Cr2Ni (P42/mnm, tetragonal) by r²SCAN → magnetic moment 0.00 μ_B/atom
Cd2MgSe3 (Imm2, orthorhombic), neutral vacant selenium site (VSe), Se-rich by HSE → formation energy 3.30 eV